Ni6AlCu in C2/m was studied in SevenNet-l3i5 (machine-learned potential), where its volume equals 11.2 A^3/atom.
Within mBEEF, Ti substituting for In in InGa3As2Sb2 in C2 (1 in 4) (remark: doubtful: it includes the strain energy of another functional's geometry) is found to have an energy of substitution of 0.46 eV.
Manganese-site cadmium in L12 Mn3Ge (substituted fraction x = 1/24) was studied in HSE06, where its near-Fermi-level density of states (DOS, window half-width ≈ 0.4 eV) equals 0.524 states/eV per atom, its spin polarization ratio near the Fermi energy equals -54.70 %, its net spin magnetization integrated over the cell equals 87.46 μ_B and its highest spin moment of any atom equals 3.975 μ_B.
The (110) surface plane of MgTi2Nb in P4/mmm (slab thickness = 9.3 Å) was studied in r2SCAN, where its work function φ equals 4.27 eV.
Within HSE06, a neutral Ga vacancy (site 2 of 7) in Ga7PAs6 in Cm (28-atom cell) is found to have a computed largest eigenvalue gap in the neighborhood of the Fermi level of 1.253 eV and a computed ε(lowest unoccupied) − ε(highest occupied) of 0.000 eV.
Li2BeGeSe4 in I-4 was studied in MACE-MPA-0+D3(BJ) (machine-learned potential), where its ΔE_f equals -0.82 eV/atom.
Nickel-site tin in Ti3NiS6 in P-31c (substituted fraction x = 1/4) was studied in r2SCAN, where its energy of substitution equals 0.27 eV.
Within BEEF-vdW, a neutral cobalt interstitial in CaCoOS in Cmc21 (32-atom host supercell) (remark: doubtful: the moment doesn't fit the electron count, so bands are partly filled on this k-mesh) is found to have a net spin magnetization integrated over the cell of 2.649 μ_B and a highest spin moment of any atom of 2.152 μ_B.
Within PBEsol, a neutral Na interstitial in Na2ThF6 in P-31m (27-atom cell) (remark: doubtful) is found to have a net spin magnetization integrated over the cell of 0.481 μ_B and a highest spin moment of any atom of 0.121 μ_B.
Nickel-site platinum in Rh7Ni2 in P-31m (substituted fraction x = 1/6) was studied in r2SCAN+rVV10 (remark: doubtful), where its net spin magnetization integrated over the cell equals 11.56 μ_B.
Within r2SCAN, the (110) surface of Y5Ag in P4/mmm (7.5 Å film) is found to have a surface formation energy of 0.97 J/m^2.
WMoGeSi3 in Cmcm was studied in MACE-MPA-0 (machine-learned potential), where its bulk modulus K equals 246 GPa.
Carbon-site germanium (site 1 of 6) in TiMoSiC3 in P3m1 (substituted fraction x = 1/18) was studied in r2SCAN+rVV10+SOC, where its near-Fermi-level density of states (DOS, window half-width ≈ 0.4 eV) equals 0.231 states/eV per atom.
Co2PtNi4 in Imm2 was studied in r2SCAN, where its longitudinal sound velocity v_l (polycrystalline) equals 5.441 km/s, its v_t (polycrystal) equals 2.768 km/s and its Debye temperature Θ_D from the average sound velocity equals 410.1 K.
Within r2SCAN, Au3Ag7Sn in P3m1 is found to have a near-Fermi-level density of states (DOS, window half-width ≈ 0.4 eV) of 0.279 states/eV per atom.
A neutral vacant mercury site in CdHg2S3 in C2 (24-atom host supercell) was studied in LDA, where its computed largest eigenvalue gap in the neighborhood of the Fermi level equals 0.999 eV and its computed ε(lowest unoccupied) − ε(highest occupied) equals 0.999 eV.
Within SG4, neutral antisite carbon on the nitrogen sublattice (site 3 of 3) in Hf4ZrC2N3 in I4mm (supercell size: 50 atoms, reference: pure elements) (remark: doubtful: it includes the strain energy of another functional's geometry) is found to have an E_f of 1.44 eV.
A neutral Zr vacancy (site 2 of 4) in Hf3Zr4CN6 in P1 (28-atom cell, from the pure elements) was studied in PBEsol, where its E_f equals 4.46 eV.
Within r2SCAN+rVV10, ZnIn5As5Sb in Fmm2 (dopants on mutually distant sites) (remark: doubtful: the reference from which the result counts may be unsound) is found to have a pair interaction energy E_int (negative values indicate attraction) of -0.056 eV.
MgPt3Ga3 in R-3 was studied in PBEsol, where its c33 equals 232.3 GPa, its c44 equals 53.81 GPa, its VRH Poisson's ratio equals 0.332, its longitudinal sound velocity v_l (polycrystalline) equals 4.307 km/s, its v_t (polycrystal) equals 2.162 km/s and its Debye temperature Θ_D from the average sound velocity equals 286.0 K.
Within HSE12s+SOC, BaSrCaTcO6 in I-4 is found to have a computed E_g of 0.00 eV.
Within HSE06, the (010) surface plane of La2WN4 in Fddd (slab thickness = 13.3 Å) is found to have a computed E_g of 2.09 eV.
Within HSE06, the (001) surface plane of LaZrCu in Cmcm (slab thickness = 9.9 Å) is found to have a computed E_g of 0.00 eV.
Within LDA, a neutral vacant oxygen site (site 2 of 3) in K2TaNbO6 in Imm2 (supercell size: 30 atoms, reference: pure elements) (remark: doubtful: it includes the strain energy of another functional's geometry) is found to have an E_f of 6.35 eV.
Within r2SCAN+rVV10, Se substituting for O (site 2 of 4) in SrBi2O4 in C2/m (1 in 16) is found to have a mean shortest interatomic distance from the doping site of 2.584 angstrom and a change in average atomic volume of 10.51 %.
The (0001) surface of Ca2RuZn6 in P-3m1 (5.8 Å film) was studied in HISS, where its computed E_g equals 0.00 eV.
Within PBEsol+D3(BJ), a (110) film of Bi3SbS6 (about 8 Å thick (on the ordered crystal's own axes), with Te for the outermost S) is found to have a computed direct gap E_g,dir of 0.549 eV.
Within HSE06, Heusler TiFe2Sn in Fm-3m is found to have a strong-absorption onset (α = 10 μm⁻¹) of 2.324 eV, a power reflection coefficient at 589 nm of 44.75 % and an optical constant n at 193 nm of 1.582.
Within HISS, the (100) surface of LaAu2GaSi in P4/nmm (4.3 Å film) (remark: doubtful) is found to have a work function φ of 3.98 eV.
A film, in (100) orientation, of V6Mo (~9 Å slab cut parallel to the {332} planes of the cubic parent structure) was studied in r2SCAN, where its work function φ equals 3.92 eV.
Within AM05+U, a neutral vacant barium site (8-fold site) in NaBa2Ni3O6 in Fmmm (24-atom host supercell) is found to have a computed largest eigenvalue gap in the neighborhood of the Fermi level of 0.650 eV and a computed ε(lowest unoccupied) − ε(highest occupied) of 0.000 eV.
Within MACE-MPA-0 (machine-learned potential), copper-site bismuth in CuMnBr6 in C2/m (substituted fraction x = 1/4) (remark: doubtful: it includes the strain energy of another functional's geometry) is found to have an energy of substitution of -2.07 eV.